Simulation summary

[r2SCAN] P-for-Si substitution at the Σ5 (310)[001] STGB of fluorite CoSi2, one solute atom per 0.89 nm² (remark: not checked against measurements): segregation energy from a substitutional site in bulk CoSi2 (negative if bound) (most stable site) = -0.59 eV
[r2SCAN] Si substituting for Co at the coincidence interface of Si-terminated CoSi2(111) with Si-terminated 3C-SiC(111), substituting on the most open Co site, one antisite atom per 1.10 nm², matched at 9:13 surface cells, rotated by 13.9°, SiC strained by 1.5% and 1.5% (remark: not checked against measurements; an idealized interface, with no sites tried inside the SiC): segregation energy from a substitutional site in bulk CoSi2 (negative if bound) = -0.01 eV
[r2SCAN] S substituting for Si at the coincidence interface of Si-terminated CoSi2(111) with Ta-terminated WC-type TaN(0001), substituting for Si 1.2 Å from the interface plane, one solute atom per 0.86 nm², matched at 7:12 surface cells, rotated by 10.9°, TaN strained by -2.2% and -2.2% (remark: not checked against measurements; an idealized interface, with no sites tried inside the TaN): segregation energy from a substitutional site in bulk CoSi2 (negative if bound) = -1.04 eV
[r2SCAN] substitutional S on the Si site at the Si-terminated CoSi2(111)/Ti(0001) coincidence interface, substituting on the most compressed Si site, one solute atom per 0.86 nm², matched at 7:12 surface cells, rotated by 10.9°, Ti strained by -2.2% and -2.2% (remark: not checked against measurements; an idealized interface, with no sites tried inside the Ti; the partner has distorted; the host has moments that may be an artifact; the interface was relaxed in a higher electronic state): segregation energy from a substitutional site in bulk CoSi2 (negative if bound) = -0.50 eV